{"compound": "amorphous In-Ga oxide (In:Ga = 1:2)", "system": "O atom (bonded to 4 Ga; 3.65 Å from the defect) at interstitial H (charge -1; as a hydroxyl; nearest metals Ga at 2.5 Å, Ga at 2.6 Å, In at 2.9 Å, In at 3.1 Å and Ga at 3.3 Å)", "method": "r2SCAN", "remark": "not checked against measurements; a learned potential made the glass; it may ionize in a larger cell; metals trap two of the electrons, and in HSE06 such forms are almost never as stable as charge +1; without the cell's charged background, about 0.2 eV higher per unit of positive charge; with the core hole its sign may differ", "initial-state chemical shift of the O 1s binding energy from its mean in the defect-free film [eV]": 1.06, "initial-state contribution to the O 1s binding energy shift, referenced to the same atom with no defect present [eV]": -0.04}
{"compound": "amorphous indium gallium zinc oxide with an atomic ratio of In:Ga:Zn = 10:1:1", "system": "O atom (bonded to 3 In and 1 Ga; to 2 In and 1 Ga without the defect; 3.26 Å from the defect) at interstitial H (charge -1; as a hydroxyl; nearest metals In at 2.7 Å, In at 2.8 Å, In at 2.8 Å, In at 3.0 Å and In at 3.0 Å)", "method": "r2SCAN", "remark": "not checked against measurements; a learned potential made the glass; metals trap two of the electrons, and in HSE06 such forms are almost never as stable as charge +1; includes a lasting rearrangement of the glass; without the cell's charged background, about 0.2 eV higher per unit of positive charge; with the core hole its sign may differ", "initial-state chemical shift of the O 1s binding energy from its mean in the defect-free film [eV]": -0.33, "initial-state contribution to the O 1s binding energy shift, referenced to the same atom with no defect present [eV]": -0.35}
{"compound": "amorphous ternary oxide containing indium and zinc in a mole ratio of 2 to 1", "system": "O atom (bonded to 3 In and 1 Zn; 2.74 Å from the defect) at an O vacancy with one H 2.5 Å away (charge -1; as H on metal; the missing O was bonded to 4 In; the metals nearest to the vacant site are In at 1.6 Å, In at 1.9 Å, In at 2.4 Å, In at 2.6 Å and Zn at 3.6 Å)", "method": "r2SCAN", "remark": "not checked against measurements; a learned potential made the glass; it may ionize in a larger cell; metals trap two of the electrons, and in HSE06 such forms are almost never as stable as charge +1; without the cell's charged background, about 0.2 eV higher per unit of positive charge; with the core hole its sign may differ", "initial-state chemical shift of the O 1s binding energy from its mean in the defect-free film [eV]": 0.03, "initial-state contribution to the O 1s binding energy shift, referenced to the same atom with no defect present [eV]": -0.47}
{"compound": "amorphous ternary oxide containing indium and gallium in a mole ratio of 1 to 1", "system": "O atom (bonded to 2 In and 1 Ga; 2.64 Å from the defect) at an O vacancy holding one H (charge -1; as H on metal; the missing O was bonded to 3 In and 1 Ga; nearest metals Ga at 1.5 Å, In at 2.4 Å, In at 2.4 Å, In at 2.5 Å and Ga at 3.6 Å)", "method": "r2SCAN", "remark": "not checked against measurements; a learned potential made the glass; it may ionize in a larger cell; metals trap two of the electrons, and in HSE06 such forms are almost never as stable as charge +1; without the cell's charged background, about 0.2 eV higher per unit of positive charge; with the core hole its sign may differ", "initial-state chemical shift of the O 1s binding energy from its mean in the defect-free film [eV]": 0.18, "initial-state contribution to the O 1s binding energy shift, referenced to the same atom with no defect present [eV]": 0.44}
{"compound": "amorphous In-Ga-Zn oxide (In:Ga:Zn = 2:3:1)", "system": "O atom (bonded to 2 In and 1 Ga; 3.10 Å from the defect) at an O vacancy holding two H (charge 0; as two H on metals; the missing O was bonded to 2 In and 1 Ga; nearest metals Ga at 1.8 Å, In at 2.1 Å, In at 2.5 Å, Ga at 3.0 Å and Zn at 3.0 Å)", "method": "r2SCAN", "remark": "not checked against measurements; a learned potential made the glass; with the core hole its sign may differ", "initial-state chemical shift of the O 1s binding energy from its mean in the defect-free film [eV]": 0.11, "initial-state contribution to the O 1s binding energy shift, referenced to the same atom with no defect present [eV]": 0.36}
{"compound": "amorphous In-Ga-Zn oxide (In:Ga:Zn = 1:1:2)", "system": "O atom (bonded to 1 In, 1 Ga and 2 Zn; 3.28 Å from the defect) at an O vacancy with one H 2.1 Å away (charge -1; as H on metal; the missing O was bonded to 1 Ga and 3 Zn; the metals nearest to the vacant site are Ga at 1.5 Å, Zn at 1.7 Å, Zn at 1.8 Å, Zn at 2.0 Å and Zn at 3.3 Å)", "method": "r2SCAN", "remark": "not checked against measurements; a learned potential made the glass; it may ionize in a larger cell; metals trap two of the electrons, and in HSE06 such forms are almost never as stable as charge +1; without the cell's charged background, about 0.2 eV higher per unit of positive charge; with the core hole its sign may differ", "initial-state chemical shift of the O 1s binding energy from its mean in the defect-free film [eV]": 0.24, "initial-state contribution to the O 1s binding energy shift, referenced to the same atom with no defect present [eV]": -0.24}
{"compound": "amorphous ternary oxide containing gallium and zinc in a mole ratio of 1 to 5", "system": "O atom (bonded to 1 Ga and 3 Zn; to 1 Ga and 2 Zn without the defect; 3.11 Å from the defect) at interstitial H (charge -1; as a hydroxyl; nearest metals Zn at 2.3 Å, Zn at 2.4 Å, Zn at 2.6 Å, Ga at 2.6 Å and Zn at 2.6 Å)", "method": "r2SCAN", "remark": "not checked against measurements; a learned potential made the glass; metals trap two of the electrons, and in HSE06 such forms are almost never as stable as charge +1; includes a lasting rearrangement of the glass; without the cell's charged background, about 0.2 eV higher per unit of positive charge; with the core hole its sign may differ", "initial-state chemical shift of the O 1s binding energy from its mean in the defect-free film [eV]": 0.28, "initial-state contribution to the O 1s binding energy shift, referenced to the same atom with no defect present [eV]": 0.46}
{"compound": "amorphous indium gallium zinc oxide with an atomic ratio of In:Ga:Zn = 5:1:6", "system": "O atom (bonded to 3 In; to 4 In without the defect; 3.64 Å from the defect) at an O vacancy (charge 0; the missing O was bonded to 3 In; nearest metals In at 1.5 Å, In at 2.2 Å, In at 2.6 Å, In at 3.5 Å and Zn at 3.5 Å)", "method": "r2SCAN", "remark": "not checked against measurements; a learned potential made the glass; includes a lasting rearrangement of the glass; with the core hole its sign may differ", "initial-state chemical shift of the O 1s binding energy from its mean in the defect-free film [eV]": -0.43, "initial-state contribution to the O 1s binding energy shift, referenced to the same atom with no defect present [eV]": -0.30}
{"compound": "amorphous In2O3", "system": "O atom (bonded to 4 In; to 3 In without the defect; 2.65 Å from the defect) at interstitial H (charge -1; as a hydroxyl; nearest metals In at 2.6 Å, In at 2.7 Å, In at 2.7 Å, In at 2.9 Å and In at 3.5 Å)", "method": "r2SCAN", "remark": "not checked against measurements; a learned potential made the glass; it may ionize in a larger cell; metals trap two of the electrons, and in HSE06 such forms are almost never as stable as charge +1; includes a lasting rearrangement of the glass; without the cell's charged background, about 0.2 eV higher per unit of positive charge; with the core hole its sign may differ", "initial-state chemical shift of the O 1s binding energy from its mean in the defect-free film [eV]": 0.00, "initial-state contribution to the O 1s binding energy shift, referenced to the same atom with no defect present [eV]": -0.21}
{"compound": "amorphous ternary oxide containing gallium and zinc in a mole ratio of 5 to 1", "system": "O atom (bonded to 3 Ga; 3.18 Å from the defect) at interstitial H (charge +1; as a hydroxyl; nearest metals Ga at 2.4 Å, Ga at 2.5 Å, Ga at 2.9 Å, Ga at 3.1 Å and Zn at 3.3 Å)", "method": "r2SCAN", "remark": "not checked against measurements; a learned potential made the glass; without the cell's charged background, about 0.2 eV higher per unit of positive charge; with the core hole its sign may differ", "initial-state chemical shift of the O 1s binding energy from its mean in the defect-free film [eV]": 0.98, "initial-state contribution to the O 1s binding energy shift, referenced to the same atom with no defect present [eV]": 0.21}
{"compound": "amorphous indium gallium zinc oxide with an atomic ratio of In:Ga:Zn = 3:2:1", "system": "O atom (bonded to 2 In and 1 Ga; to 3 In and 1 Ga without the defect; 2.12 Å from the defect) at an O vacancy (charge +2; the missing O was bonded to 2 In, 1 Ga and 1 Zn; nearest metals In at 2.4 Å, In at 2.5 Å, Ga at 2.6 Å, Zn at 2.9 Å and Zn at 3.0 Å)", "method": "r2SCAN", "remark": "not checked against measurements; a learned potential made the glass; without the cell's charged background, about 0.2 eV higher per unit of positive charge; with the core hole its sign may differ", "initial-state chemical shift of the O 1s binding energy from its mean in the defect-free film [eV]": 0.08, "initial-state contribution to the O 1s binding energy shift, referenced to the same atom with no defect present [eV]": -0.23}
{"compound": "amorphous indium gallium zinc oxide with an atomic ratio of In:Ga:Zn = 4:2:3", "system": "O atom (bonded to 2 In and 1 Zn; 2.38 Å from the defect) at an O vacancy with one H 3.5 Å away (charge -1; as H on metal; the missing O was bonded to 3 In and 1 Zn; the metals nearest to the vacant site are In at 1.9 Å, In at 2.2 Å, In at 2.2 Å, In at 2.4 Å and Zn at 2.9 Å)", "method": "r2SCAN", "remark": "not checked against measurements; a learned potential made the glass; it may ionize in a larger cell; metals trap two of the electrons, and in HSE06 such forms are almost never as stable as charge +1; without the cell's charged background, about 0.2 eV higher per unit of positive charge; with the core hole its sign may differ", "initial-state chemical shift of the O 1s binding energy from its mean in the defect-free film [eV]": -0.14, "initial-state contribution to the O 1s binding energy shift, referenced to the same atom with no defect present [eV]": 0.41}
{"compound": "amorphous indium gallium zinc oxide with an atomic ratio of In:Ga:Zn = 1:3:6", "system": "O atom (bonded to 1 In and 3 Zn; 2.98 Å from the defect) at an O vacancy with one H 2.3 Å away (charge -1; as H on metal; the missing O was bonded to 1 Ga and 3 Zn; the metals nearest to the vacant site are Ga at 1.5 Å, Zn at 1.7 Å, Zn at 1.7 Å, Zn at 2.6 Å and In at 3.4 Å)", "method": "r2SCAN", "remark": "not checked against measurements; a learned potential made the glass; metals trap two of the electrons, and in HSE06 such forms are almost never as stable as charge +1; without the cell's charged background, about 0.2 eV higher per unit of positive charge; with the core hole its sign may differ", "initial-state chemical shift of the O 1s binding energy from its mean in the defect-free film [eV]": -0.10, "initial-state contribution to the O 1s binding energy shift, referenced to the same atom with no defect present [eV]": -0.21}
{"compound": "amorphous indium gallium zinc oxide with an atomic ratio of In:Ga:Zn = 1:3:2", "system": "O atom (bonded to 2 Ga and 1 Zn; 3.49 Å from the defect) at an O vacancy holding two H (charge +2; as one H on metal and a hydroxyl; the missing O was bonded to 2 Ga and 2 Zn; nearest metals Zn at 1.5 Å, Ga at 1.9 Å, Zn at 2.2 Å, Ga at 2.3 Å and Ga at 3.3 Å)", "method": "r2SCAN", "remark": "not checked against measurements; a learned potential made the glass; without the cell's charged background, about 0.2 eV higher per unit of positive charge; with the core hole its sign may differ", "initial-state chemical shift of the O 1s binding energy from its mean in the defect-free film [eV]": 0.76, "initial-state contribution to the O 1s binding energy shift, referenced to the same atom with no defect present [eV]": -0.09}
{"compound": "amorphous form of Ga2O3", "system": "O atom (bonded to 3 Ga; 2.52 Å from the defect) at an O vacancy with one H 3.0 Å away (charge -1; as H on metal; the missing O was bonded to 3 Ga; the metals nearest to the vacant site are Ga at 1.0 Å, Ga at 1.8 Å, Ga at 2.5 Å, Ga at 3.0 Å and Ga at 3.2 Å)", "method": "r2SCAN", "remark": "not checked against measurements; a learned potential made the glass; metals trap two of the electrons; includes a lasting rearrangement of the glass; without the cell's charged background, about 0.2 eV higher per unit of positive charge; with the core hole its sign may differ", "initial-state chemical shift of the O 1s binding energy from its mean in the defect-free film [eV]": -0.82, "initial-state contribution to the O 1s binding energy shift, referenced to the same atom with no defect present [eV]": 0.13}
{"compound": "amorphous In-Zn oxide (In:Zn = 1:1)", "system": "O atom (bonded to 4 In; 2.61 Å from the defect) at interstitial H (charge +1; as a hydroxyl; nearest metals Zn at 2.5 Å, Zn at 2.6 Å, Zn at 2.6 Å, In at 2.6 Å and In at 2.8 Å)", "method": "r2SCAN", "remark": "not checked against measurements; a learned potential made the glass; without the cell's charged background, about 0.2 eV higher per unit of positive charge; with the core hole its sign may differ", "initial-state chemical shift of the O 1s binding energy from its mean in the defect-free film [eV]": -0.12, "initial-state contribution to the O 1s binding energy shift, referenced to the same atom with no defect present [eV]": -0.06}
{"compound": "amorphous ternary oxide containing gallium and zinc in a mole ratio of 2 to 1", "system": "O atom (bonded to 2 Ga and 1 Zn; 2.55 Å from the defect) at an O vacancy holding two H (charge 0; as two H on metals; the missing O was bonded to 2 Ga and 1 Zn; nearest metals Ga at 2.0 Å, Zn at 2.0 Å, Ga at 2.3 Å, Ga at 3.2 Å and Ga at 3.2 Å)", "method": "r2SCAN", "remark": "not checked against measurements; a learned potential made the glass; with the core hole its sign may differ", "initial-state chemical shift of the O 1s binding energy from its mean in the defect-free film [eV]": 0.09, "initial-state contribution to the O 1s binding energy shift, referenced to the same atom with no defect present [eV]": 0.41}
{"compound": "amorphous indium gallium zinc oxide with an atomic ratio of In:Ga:Zn = 2:1:2", "system": "O atom (bonded to 1 In and 2 Zn; 3.90 Å from the defect) at interstitial H (charge -1; as a hydroxyl; nearest metals Zn at 2.3 Å, Zn at 2.4 Å, In at 2.4 Å, Zn at 2.5 Å and Ga at 3.3 Å)", "method": "r2SCAN", "remark": "not checked against measurements; a learned potential made the glass; it may ionize in a larger cell; metals trap two of the electrons, and in HSE06 such forms are almost never as stable as charge +1; without the cell's charged background, about 0.2 eV higher per unit of positive charge; with the core hole its sign may differ", "initial-state chemical shift of the O 1s binding energy from its mean in the defect-free film [eV]": -0.33, "initial-state contribution to the O 1s binding energy shift, referenced to the same atom with no defect present [eV]": -0.07}
{"compound": "amorphous indium gallium zinc oxide with an atomic ratio of In:Ga:Zn = 5:1:3", "system": "O atom (bonded to 3 In and 1 Zn; 2.84 Å from the defect) at an O vacancy holding one H (charge -1; as H on metal; the missing O was bonded to 4 In; nearest metals In at 1.7 Å, In at 1.8 Å, In at 2.2 Å, In at 2.4 Å and Zn at 3.2 Å)", "method": "r2SCAN", "remark": "not checked against measurements; a learned potential made the glass; it may ionize in a larger cell; metals trap two of the electrons, and in HSE06 such forms are almost never as stable as charge +1; without the cell's charged background, about 0.2 eV higher per unit of positive charge; with the core hole its sign may differ", "initial-state chemical shift of the O 1s binding energy from its mean in the defect-free film [eV]": 0.13, "initial-state contribution to the O 1s binding energy shift, referenced to the same atom with no defect present [eV]": 0.03}
{"compound": "amorphous indium gallium zinc oxide with an atomic ratio of In:Ga:Zn = 1:1:4", "system": "O atom (neighbours Ga at 1.87 Å (which has 5 O), Zn at 2.02 Å (4 O), Ga at 2.10 Å (5 O), In at 2.25 Å (5 O)), quenched structure 6, no defects", "method": "r2SCAN", "remark": "not checked against measurements; a learned potential made the glass", "initial-state chemical shift of the O 1s binding energy from its mean in the defect-free film [eV]": -0.13}
{"compound": "amorphous In-Ga-Zn oxide (In:Ga:Zn = 1:2:1)", "system": "O atom (bonded to 2 Ga and 1 Zn; 3.68 Å from the defect) at an O vacancy holding two H (charge +2; as one H on metal and a hydroxyl; the missing O was bonded to 1 In, 1 Ga and 1 Zn; nearest metals Zn at 1.9 Å, Ga at 2.1 Å, In at 2.9 Å, Ga at 3.3 Å and Ga at 3.3 Å)", "method": "r2SCAN", "remark": "not checked against measurements; a learned potential made the glass; without the cell's charged background, about 0.2 eV higher per unit of positive charge; with the core hole its sign may differ", "initial-state chemical shift of the O 1s binding energy from its mean in the defect-free film [eV]": 0.04, "initial-state contribution to the O 1s binding energy shift, referenced to the same atom with no defect present [eV]": 0.36}
{"compound": "amorphous indium gallium zinc oxide with an atomic ratio of In:Ga:Zn = 1:4:1", "system": "O atom (bonded to 1 In and 2 Ga; 2.61 Å from the defect) at an O vacancy holding two H (charge +2; as one H on metal and a hydroxyl; the missing O was bonded to 2 Ga and 1 Zn; nearest metals Ga at 1.9 Å, Ga at 2.2 Å, Zn at 2.6 Å, Ga at 3.0 Å and Ga at 3.6 Å)", "method": "r2SCAN", "remark": "not checked against measurements; a learned potential made the glass; without the cell's charged background, about 0.2 eV higher per unit of positive charge; with the core hole its sign may differ", "initial-state chemical shift of the O 1s binding energy from its mean in the defect-free film [eV]": 0.26, "initial-state contribution to the O 1s binding energy shift, referenced to the same atom with no defect present [eV]": 0.10}
{"compound": "low-density non-crystalline InGaZnO4 (mass density 5.53 g/cm³)", "system": "O vacancy holding one H (charge -1; with two electrons trapped on metals)", "method": "r2SCAN", "remark": "not checked against measurements; a learned potential made the glass; without the cell's charged background, about 0.2 eV higher per unit of positive charge; with the core hole its sign may differ; some sites may ionize in a larger cell; some sites aren't minima in HSE06; some sites include a lasting rearrangement of the glass; most sites are probably less stable than at charge +1", "initial-state O 1s core-electron binding energy shift (ΔCEBE) from the same atoms in the defect-free host, averaged over O within 4 Å of the defect, mean of 29 sites sampled [eV]": -0.07, "lowest of 29 per-site averages of the initial-state O 1s XPS binding energy shift for oxygen within 4 Å of the defect, with respect to the same atoms in its absence [eV]": -0.29, "ΔBE(O 1s) (initial state, with defect minus without for the same atoms, mean over O at r ≤ 4 Å from the defect, max over 29 sites) [eV]": 0.20}
{"compound": "amorphous ternary oxide containing indium and gallium in a mole ratio of 1 to 5", "system": "O atom (bonded to 2 In and 1 Ga; 3.48 Å from the defect) at interstitial H (charge +1; as a hydroxyl; nearest metals Ga at 2.3 Å, Ga at 2.5 Å, Ga at 2.7 Å, In at 2.9 Å and In at 3.1 Å)", "method": "r2SCAN", "remark": "not checked against measurements; a learned potential made the glass; without the cell's charged background, about 0.2 eV higher per unit of positive charge; with the core hole its sign may differ", "initial-state chemical shift of the O 1s binding energy from its mean in the defect-free film [eV]": 0.16, "initial-state contribution to the O 1s binding energy shift, referenced to the same atom with no defect present [eV]": 0.02}
{"compound": "amorphous Ga-Zn oxide (Ga:Zn = 1:1)", "system": "O atom (bonded to 2 Ga and 1 Zn; 3.24 Å from the defect) at interstitial H (charge +1; as a hydroxyl; nearest metals Ga at 2.4 Å, Ga at 2.5 Å, Ga at 2.6 Å, Zn at 2.9 Å and Zn at 3.1 Å)", "method": "r2SCAN", "remark": "not checked against measurements; a learned potential made the glass; includes a lasting rearrangement of the glass; without the cell's charged background, about 0.2 eV higher per unit of positive charge; with the core hole its sign may differ", "initial-state chemical shift of the O 1s binding energy from its mean in the defect-free film [eV]": 0.51, "initial-state contribution to the O 1s binding energy shift, referenced to the same atom with no defect present [eV]": -0.04}
{"compound": "amorphous ternary oxide containing indium and zinc in a mole ratio of 1 to 2", "system": "O atom (bonded to 1 In and 2 Zn; 2.53 Å from the defect) at an O vacancy with two H 4.1 and 4.2 Å away (charge 0; as two H on metals; the missing O was bonded to 4 In; the metals nearest to the vacant site are In at 2.3 Å, In at 2.6 Å, In at 2.6 Å, In at 2.8 Å and Zn at 3.0 Å)", "method": "r2SCAN", "remark": "not checked against measurements; a learned potential made the glass; with the core hole its sign may differ", "initial-state chemical shift of the O 1s binding energy from its mean in the defect-free film [eV]": 0.08, "initial-state contribution to the O 1s binding energy shift, referenced to the same atom with no defect present [eV]": -0.12}
{"compound": "amorphous indium gallium zinc oxide with an atomic ratio of In:Ga:Zn = 3:1:2", "system": "O atom (bonded to 3 In and 1 Zn; 3.45 Å from the defect) at an O vacancy holding one H (charge -1; as H on metal; the missing O was bonded to 1 In and 2 Zn; nearest metals Zn at 1.8 Å, Zn at 2.0 Å, In at 2.1 Å, In at 3.3 Å and Ga at 3.4 Å)", "method": "r2SCAN", "remark": "not checked against measurements; a learned potential made the glass; it may ionize in a larger cell; metals trap two of the electrons, and in HSE06 such forms are almost never as stable as charge +1; without the cell's charged background, about 0.2 eV higher per unit of positive charge; with the core hole its sign may differ", "initial-state chemical shift of the O 1s binding energy from its mean in the defect-free film [eV]": -0.36, "initial-state contribution to the O 1s binding energy shift, referenced to the same atom with no defect present [eV]": -0.20}
{"compound": "amorphous In-Zn oxide (In:Zn = 1:5)", "system": "O atom (bonded to 2 In and 2 Zn; 3.71 Å from the defect) at an O vacancy (charge 0; the missing O was bonded to 2 In and 2 Zn; nearest metals Zn at 1.7 Å, In at 1.9 Å, In at 2.3 Å, Zn at 2.3 Å and Zn at 2.9 Å)", "method": "r2SCAN", "remark": "not checked against measurements; a learned potential made the glass; it may ionize in a larger cell; with the core hole its sign may differ", "initial-state chemical shift of the O 1s binding energy from its mean in the defect-free film [eV]": -0.23, "initial-state contribution to the O 1s binding energy shift, referenced to the same atom with no defect present [eV]": 0.10}
{"compound": "amorphous In-Ga-Zn oxide (In:Ga:Zn = 3:1:1)", "system": "O atom (bonded to 2 In, 1 Ga and 1 Zn; 3.41 Å from the defect) at interstitial H (charge -1; as H on metal; nearest metals In at 1.8 Å, In at 1.9 Å, In at 3.1 Å, In at 3.3 Å and Ga at 3.4 Å)", "method": "r2SCAN", "remark": "not checked against measurements; a learned potential made the glass; usually not the lowest form at this charge; without the cell's charged background, about 0.2 eV higher per unit of positive charge; with the core hole its sign may differ", "initial-state chemical shift of the O 1s binding energy from its mean in the defect-free film [eV]": 0.36, "initial-state contribution to the O 1s binding energy shift, referenced to the same atom with no defect present [eV]": -0.07}
{"compound": "amorphous ternary oxide containing gallium and zinc in a mole ratio of 1 to 2", "system": "O atom (bonded to 1 Ga and 3 Zn; 2.73 Å from the defect) at interstitial H (charge -1; as H on metal; nearest metals Zn at 1.6 Å, Zn at 1.7 Å, Zn at 2.3 Å, Zn at 2.5 Å and Ga at 2.9 Å)", "method": "r2SCAN", "remark": "not checked against measurements; a learned potential made the glass; usually not the lowest form at this charge; without the cell's charged background, about 0.2 eV higher per unit of positive charge; with the core hole its sign may differ", "initial-state chemical shift of the O 1s binding energy from its mean in the defect-free film [eV]": 0.31, "initial-state contribution to the O 1s binding energy shift, referenced to the same atom with no defect present [eV]": -0.08}
{"compound": "amorphous In-Ga oxide (In:Ga = 3:1)", "system": "O atom (bonded to 3 In and 1 Ga; 2.66 Å from the defect) at an O vacancy holding two H (charge 0; as two H on metals; the missing O was bonded to 4 In; nearest metals In at 2.2 Å, In at 2.2 Å, In at 2.2 Å, In at 2.4 Å and In at 3.7 Å)", "method": "r2SCAN", "remark": "not checked against measurements; a learned potential made the glass; with the core hole its sign may differ", "initial-state chemical shift of the O 1s binding energy from its mean in the defect-free film [eV]": 0.55, "initial-state contribution to the O 1s binding energy shift, referenced to the same atom with no defect present [eV]": 0.22}
{"compound": "amorphous In-Ga-Zn oxide (In:Ga:Zn = 2:1:1)", "system": "O atom (bonded to 1 In, 1 Ga and 2 Zn; 3.10 Å from the defect) at an O vacancy (charge +2; the missing O was bonded to 1 In, 2 Ga and 1 Zn; nearest metals Ga at 2.1 Å, Ga at 2.3 Å, In at 2.7 Å, Ga at 3.0 Å and Zn at 3.0 Å)", "method": "r2SCAN", "remark": "not checked against measurements; a learned potential made the glass; includes a lasting rearrangement of the glass; without the cell's charged background, about 0.2 eV higher per unit of positive charge; with the core hole its sign may differ", "initial-state chemical shift of the O 1s binding energy from its mean in the defect-free film [eV]": 0.24, "initial-state contribution to the O 1s binding energy shift, referenced to the same atom with no defect present [eV]": 0.33}